DFT results

DFT-PBEsol run on Mo (Im-3m), Ta on Mo's site at the 1/2⟨111⟩ edge dislocation, Burgers vector 1/2⟨111⟩, line along ⟨112⟩, glide plane (110), one defect per 7.7 Å of line finished: nearest-neighbor distance of Ta in the bulk = 2.73 angstrom, Löwdin atomic charge on Ta (bulk) = 0.03 e